DFT results

Crystal  Case  Method  Remark  Segregation energy from its most stable site in bulk Mo (negative if bound) (most stable site) [eV]
bcc Mo Σ3 (111)[1$\bar{1}$0] symmetric tilt GB with S at the boundary  with 1.45 solute atoms per square nanometre  RPBE  the same calculation in r2SCAN missed its lab check  -2.00